Calculated properties

Crystal; Space group; System; Functional; Result
B2C2Y; P4/mbm, tetragonal; lattice parameters set to LaB2C2 values; SCAN; average DOS within approximately ±0.2 eV of the Fermi level 0.196 states/eV per atom
FeGaRhZr; F-43m, cubic; under 12 GPa; SCAN; volume 13.8 Å^3/atom